Computed values

We ran r2SCAN ΔSCF on r2SCAN+rVV10 geometries on a C atom (bonded to 3 H and Al; C-Al 1.98 Å) of intact adsorbed AlMe2(OiPr) on hydroxylated monoclinic ZrO2(-111), with 4.5 bridging OH per nm² (coverage 0.75 per nm²) (remark: not checked against measurements; a bond of the surface opens) and found that its core-level C 1s binding-energy shift (relative to C bonded to 3 H and Al in gaseous AlMe2(OiPr), 1.95 Å from its heavy neighbour) is -1.71 eV, its initial-state part of the C 1s shift (relative to C bonded to 3 H and Al in gaseous AlMe2(OiPr), 1.95 Å from its heavy neighbour) is -0.74 eV and its final-state (screening) part of the C 1s shift (relative to C bonded to 3 H and Al in gaseous AlMe2(OiPr), 1.95 Å from its heavy neighbour) is -0.97 eV.
We ran HSE06 on r2SCAN geometries on an O atom (bonded to 2 Ga and 1 Zn at 1.86 to 2.01 Å) in a-Ga-Zn-O (cation ratio Ga:Zn = 2:1) (defect-free, quenched sample 7) (remark: such values missed their lab check; a learned potential made the glass) and found that its ¹⁷O quadrupolar coupling constant C_Q is 4.87 MHz.
We ran r2SCAN+rVV10 on the band of the symmetric W-Cl stretch of Cl bonded to Ir and W (one mode per cell) at the reacting site after the step WCl5 → WCl4* + Cl* on Ir(111) (clean) (1.0 nm² cell) (remark: such values missed their lab check in r2SCAN+rVV10; the product may have lower forms) and found that its harmonic vibrational frequency is 303 cm-1.
We ran r²SCAN on an O atom (bonded to 3 In at 2.04 to 2.12 Å) in amorphous InGaZnO_x (In/Ga/Zn molar ratio 3/2/1) (defect-free, quenched sample 5) (remark: such values missed their lab check; a learned potential made the glass) and found that its ¹⁷O quadrupolar coupling constant C_Q is 4.77 MHz and its asymmetry ηQ of the quadrupole coupling tensor is 0.65.
When hydrogen interstitial defect in a-In-Ti-O, In/Ti = 5/1 (mean over samples) is calculated with HSE (remark: a learned potential made the glass; the activation energy is too high, to judge by measurements on In-Ga-Zn oxides), the macroscopic migration barrier, highest saddle on the easiest long-range path minus deepest-site energy, q = +1 is 1.37 eV.
When the Al_{Y}-N_{O} associate in cubic yttrium sesquioxide (in its lowest form at each charge) is calculated with r²SCAN (remark: the supercell may bias an open shell's anisotropy; not checked against measurements), the minimum dE_f/dε over defect orientations for biaxial tensile strain in the (001) plane, charge state 0 is 67 meV/%, the max. slope of formation energy vs. (001) biaxial tensile strain across orientational variants of the defect, charge 0 is 131 meV/%, the strain derivative of the defect formation energy for uniaxial stress along [110] (tensile strain positive), charge state 0, minimum over defect orientations is 14 meV/% and the dE_f/dε for uniaxial stress ∥ [110] (ε > 0 in tension, q = 0, max. over orientations) is 70 meV/%.
We ran r²SCAN on Te on As's site next to a vacancy of Ga in zinc-blende GaAs (space group F-43m) (charge -2, atom: As with 3 Ga at 2.42 Å, 2.2 Å from the defect) and found that its ground-state Bader charge of As is -0.54 e and its defect-induced change in the Bader charge on arsenic is 0.13 e.
When the band of the bend of OH bonded to two Hf (the 6th highest in wavenumber of 7 such; 2 modes per cell) at the reacting site before the step O-H* + O-Hf(OH)3* → (O)2Hf(OH)2* + H2O (earlier: HfCl4 binds at O-H and loses Cl as HCl, then H2O replaces the grafted group's Cl with OH, releasing HCl (three times)) on hydroxylated (-111) surface of monoclinic HfO2 with 2.3 terminal OH/nm² and 2.3 bridging OH/nm² (1.3 nm² cell) is calculated with GGA-PBEsol (remark: such values missed their lab check in r2SCAN+rVV10), the intensity-weighted mean harmonic frequency is 631 cm-1.
When a surface Si atom (bonded to H and 3 Si; 1.1 Å below the adsorbate-free surface's top heavy atom) beside reacted EtSH (split into C2H5S (on Si) and H (on Si)) on Si(111)-2×2 with adatoms plus rest atoms, clean (coverage 0.65 per nm²) is calculated with r2SCAN+rVV10 (remark: the real surface's full reconstruction is left out; other products may be lower), the bond length d(Si-H) is 1.49 Å and the length of the Si–Si bond is 2.34 Å.
We ran HSE06 on r2SCAN geometries on an O atom (bonded to 4 In; 2.94 Å from the defect) at interstitial H (charge +1; as a hydroxyl; nearest metals In at 2.3 Å, In at 2.6 Å, In at 2.7 Å, In at 2.7 Å and Ga at 3.0 Å) in a-In-Ga-O (cation ratio In:Ga = 2:1) (remark: such values missed their lab check; a learned potential made the glass; the sign means little, as η is near 1) and found that its ¹⁷O quadrupolar coupling constant C_Q is -1.86 MHz.
When atomic F on Si-terminated t-WSi2(112) (the most weakly bound atom of an adsorbed layer of 4.8 F atoms/nm² (4 per cell), with the others left on the surface, most stable site) is calculated with rev-vdW-DF2, the vertical position of F above the clean surface's outermost atoms is 1.70 Å, the nearest F–Si separation is 1.63 Å, the distance from F to its nearest F neighbor in the adlayer is 4.54 Å and the Bader effective charge of F is -0.83 e.
When a substrate-free layer, 1.12 nm thick, parallel to the (111) plane of RuAl (ruthenium monoaluminide) (space group Pm-3m, No. 221) (13 atomic layers, both faces Al-terminated, with 6.5 F atoms/nm² adsorbed in an ordered layer on the top face, 300 K, current along [1-21]) is calculated with r²SCAN (remark: not checked against measurements), the ballistic conductance per unit width is 11.1 G₀/nm, the ballistic conductance per unit cross-sectional area is 0.766 ×10¹⁵ S/m², the ballistic conductance per area normalized to the bulk value is 0.560, the relative conductivity σ/σ_bulk (constant-τ approximation, same τ for both) is 0.284 and the G_bal/G_bal,clean along the same crystal direction is 1.09.
We ran ωB97M-V/SMD//B3LYP-D4 on the aqueous oxidation of the Si-H bond of SiH2(CH3)-H (a cluster model of hydrogen-rich SiC or SiCO) by HO2⁻ (3 further explicit waters, etchant at 1 mol/L, multistep oxidation) (remark: this method missed its lab check; the change with temperature is unreliable) and found that its maximum Gibbs energy rise from the reactants or any minimum to a later transition state at 80 °C is 96.2 kJ mol⁻¹ and its log10 of the per-bond transition state theory rate in s⁻¹ at 80 °C in 1 M etchant is -1.4.
We ran HSE06 on r2SCAN geometries on a Ga atom (neighbours O at 1.82, 1.85 and 1.89 Å; H at 1.60 Å; nearest metal Zn at 3.01 Å; 1.6 Å from the defect) at an O vacancy holding one H (charge 0; as H on metal; the missing O was bonded to 3 Ga; nearest metals Ga at 1.7 Å, Ga at 1.9 Å, Ga at 2.3 Å, Zn at 3.4 Å and Zn at 3.7 Å) in a-Ga-Zn-O (cation ratio Ga:Zn = 1:2) (remark: not checked against measurements; a learned potential made the glass; it may ionize in a larger cell; this method's Ga and In couplings were 30 to 70% too small in two measured radicals; the isotropic part lacks core polarization; this form is never the stable one in HSE06) and found that its ⁶⁹Ga isotropic HFC constant is 66.4 MHz, its smallest-magnitude principal value of the ⁶⁹Ga hyperfine tensor is 53.2 MHz, its intermediate-magnitude ⁶⁹Ga A-tensor principal component is 56.1 MHz and its ⁶⁹Ga hyperfine coupling Azz (largest-magnitude principal value) is 89.8 MHz.
We ran HSE on Ta_{i} in alpha-calcium difluoride (in the lowest form on its migration path) (remark: the supercell may bias an open shell's anisotropy; not checked against measurements) and found that its lowest principal value of the defect elastic dipole, q = +2, Fermi energy at the valence-band maximum (expansion positive) is 9.8 eV, its intermediate principal double-force moment of the defect (elastic dipole, positive = expansive), charge +2, Fermi level at the top of the valence band is 11.4 eV and its P1 in the +2 charge state for EF = Ev (elastic dipole principal values ordered P1 ≥ P2 ≥ P3, positive for dilatation of the crystal) is 11.4 eV.
When the band of the Si-N stretch of NH2 bonded to Si (mixed with the motion of the slab's own bonds; the higher in wavenumber of 2 such; 2 modes per cell) at the reacting site after the step N-H* + SiMe3(NMe2) → N-SiMe3* + HNMe2 on amorphous Si3N4 with 4.3 NH2 and 4.3 NH per nm² (1.2 nm² cell) is calculated with GGA-PBEsol (remark: not checked against measurements; one small patch, and a learned potential made the glass; the product may have lower forms; rough, from few k-points), the IIR per cell (in-plane, x + y) is 240 km/mol.